perovskite CsCaCl3 / r²SCAN+rVV10 / V_zz(Cs): 0.00 ×10²¹ V/m² / V_zz(Ca): 0.00 ×10²¹ V/m² / V_zz(Cl): 3.09 ×10²¹ V/m² / EFG asymmetry parameter η at the Cl site: 0.00 / abs(C_Q) for Cl: 6.11 MHz / frequency of the uppermost Cl NQR line: 3.05 MHz
Tl3NbSe3S [R3m, no. 160] / r²SCAN+rVV10 / average volume per atom: 29.8 Å³ per atom